DFT results

r2SCAN ΔSCF predicts that the Lu-F pair (Lu(Hf)–F(i)) in monoclinic hafnium oxide (charge -2, atom: F with 2 Hf at 2.18 to 2.26 Å, 7 O at 2.31 to 2.79 Å and 1 Lu at 2.44 Å, part of the defect) (remark: such values missed their lab check, which had only other elements) has a F 1s binding energy minus that of fluorine substituting for oxygen in charge state +1 of -2.35 eV, an initial-state F 1s binding-energy shift with respect to the F_O defect with charge +1 of -2.19 eV and a final-state screening term in ΔEB(F 1s) relative to F_O(q = +1) of -0.16 eV. HSE06 ΔSCF on r2SCAN+rVV10 geometries predicts that an F atom (in a molecule with no bond to the surface; bonded to C; one of 6 alike) of intact adsorbed hexafluoroacetylacetone (enol) on CH3-terminated amorphous SiO2 (4.1 Si-CH3 nm⁻²) (adsorbed at an areal density of 0.69/nm²) (remark: not checked against measurements; one small patch, and a learned potential made the glass; at best metastable, as a reacted form is lower) has a core-level F 1s binding-energy shift relative to F bonded to C in gaseous Hhfac, a mean over 6 such atoms of -1.11 eV. HSE06 ΔSCF on r2SCAN+rVV10 geometries predicts that an F atom (in F2S; bonded to S; F-S 1.54 Å) of reacted SF6 (split into F2S (on N) and 4 × F (on Si)) on bare β-Si3N4(0001) (coverage 0.67 per nm²) (remark: not checked against measurements; the surface is metastable, as it has a lower form; other products may be lower) has a ΔBE(F 1s) vs. F bonded to S in SF6(g) of -1.28 eV. HSE06 ΔSCF on r2SCAN geometries predicts that the F-La pair (F(O)–La(Zr)) in monoclinic zirconia (charge 0, on the O site with 3 Zr at 2.05 to 2.16 Å, atom: F with 2 Zr at 2.19 Å, 1 La at 2.46 Å and 6 O at 2.65 to 2.78 Å, part of the defect) (remark: such values missed their lab check, which had only other elements) has a F 1s binding energy minus that of fluorine substituting for oxygen in charge state +1 of -0.48 eV.